DFT results

| Formula | Symmetry | System | Method | Result | measured |
|---|---|---|---|---|---|
| half-Heusler HfNiSn | - | Sb_Sn defect, 1 in 8 | DFT-r2SCAN | lattice parameter a 6.067 Å; mean dopant–neighbour distance over the 4 closest atoms 2.610 Å; relative change in volume per atom -0.127 % | - |
| LiAlO2 | P41212 | - | DFT-PBEsol | lattice parameter a 5.171 Å; unit-cell edge length c 6.258 Å | a = 5.169, c = 6.268 Å (γ, tetragonal) |
| tetragonal Ru2Al3 | I4/mmm, no. 139 | - | DFT-r2SCAN | lattice parameter a 3.077 Å; unit-cell edge length c 14.27 Å | - |
| monoclinic Mg5Zn | P2/m, no. 10 | Ag_Zn defect, 1 in 4 | DFT-PBEsol | lattice parameter a 5.347 Å; cell parameter along the b axis 3.174 Å; unit-cell edge length c 14.68 Å; mean dopant–neighbour distance over the 12 closest atoms 3.012 Å; relative change in volume per atom -0.141 % | - |
| tetragonal LaSi2NbO8 | I-4m2, no. 119 | In_Si defect (site 2 of 2), 1 in 6 | DFT-PBEsol | lattice parameter a 6.886 Å; unit-cell edge length c 6.176 Å; mean dopant–neighbour distance over the 4 closest atoms 1.983 Å; relative change in volume per atom 3.522 % | - |
| monoclinic Sn2GeSi5 | Cm, no. 8 | - | DFT-PBE | lattice parameter a 8.149 Å; cell parameter along the b axis 8.214 Å; unit-cell edge length c 5.805 Å | - |
| monoclinic W2S3Se | Cm, no. 8 | As_S defect (site 3 of 3), 1 in 18 | r²SCAN+D3(BJ) | lattice parameter a 12.57 Å; cell parameter along the b axis 3.217 Å; unit-cell edge length c 5.568 Å; mean dopant–neighbour distance over the 3 closest atoms 2.528 Å; relative change in volume per atom -0.234 % | - |
| tetragonal Hf2V2GeSi | P4mm, no. 99 | Zr_V defect, 1 in 8 | DFT-PBEsol | lattice parameter a 3.667 Å; unit-cell edge length c 7.227 Å; mean dopant–neighbour distance over the 8 closest atoms 2.670 Å; relative change in volume per atom 2.519 % | - |
| diamond-cubic Ge | - | - | DFT (LDA) | lattice parameter a 5.631 Å; D_calc 5.403 g/cm³; nearest-neighbor distance averaged over all atoms 2.438 Å; smallest separation between two non-hydrogen atoms 2.438 Å | a = 5.66 Å (diamond), density 5.35 g/cm³ (diamond type) |
| Hf2Ti2VN5 | I4mm | C substituting for N (next to 4 Hf and 2 Ti), 10% C | DFT-PBEsol | lattice parameter a 3.070 Å; unit-cell edge length c 21.60 Å; mean dopant–neighbour distance over the 6 closest atoms 2.173 Å; relative change in volume per atom 0.716 % | - |
| tetragonal perovskite SrHfO3 | - | La_Sr defect, 1 in 6 | DFT-PBEsol | lattice parameter a 5.702 Å; unit-cell edge length c 8.268 Å; mean dopant–neighbour distance over the 8 closest atoms 2.682 Å; relative change in volume per atom 0.016 % | - |
| Mg2ZnO3 | P-3m1 | Cd substituting for Zn, 1 in 6 | DFT-r2SCAN | lattice parameter a 3.490 Å; unit-cell edge length c 12.89 Å; mean dopant–neighbour distance over the 5 closest atoms 2.216 Å; relative change in volume per atom 2.230 % | - |
| hexagonal MgAl3B8 | P6/mmm, no. 191 | C_B defect (site 2 of 2), 3.12% C | DFT-PBE | lattice parameter a 3.018 Å; unit-cell edge length c 13.35 Å; mean dopant–neighbour distance over the 3 closest atoms 1.696 Å; relative change in volume per atom -0.244 % | - |
| monoclinic Y6InAlN8 | C2/m, no. 12 | C_N defect (site 3 of 4), 6.25% C | DFT-PBEsol | lattice parameter a 21.67 Å; cell parameter along the b axis 3.416 Å; unit-cell edge length c 5.863 Å; mean dopant–neighbour distance over the 6 closest atoms 2.378 Å; relative change in volume per atom 1.350 % | - |
| orthorhombic BaThBr6 | Pmma, no. 51 | Sc_Th defect, 1 in 4 | r²SCAN+D3(BJ) | lattice parameter a 9.501 Å; cell parameter along the b axis 4.407 Å; unit-cell edge length c 11.82 Å; mean dopant–neighbour distance over the 9 closest atoms 3.004 Å; relative change in volume per atom -1.144 % | - |
| Zr2CS MAX phase | - | Se_S defect, 1 in 8 | DFT-r2SCAN | lattice parameter a 3.436 Å; unit-cell edge length c 12.25 Å; mean dopant–neighbour distance over the 6 closest atoms 2.740 Å; relative change in volume per atom 0.832 % | - |